Task: estimate the WC result for ZrSi3O8 (P3) (at 1.5 GPa) (remark: doubtful).
Answer: harmonic average of the effective mass of holes over crystal directions 2.401 m_e

Task: estimate the SCAN result for manganese monoxide (MnO) (#166) (under uniaxial strain of -2% in the [11-20] direction).
Answer: net spin moment 0.00 Bohr magnetons per atom

Task: estimate the HSE06@PBE result for ordered Li0.5K0.5Br (#123) (keeping the LiTlBr2 lattice).
Answer: theoretical band gap 4.04 eV

Q: What does DFT-r2SCAN give for bismuth scandium oxide (BiScO3) (#160)?
A: The theoretical band gap is 3.35 eV.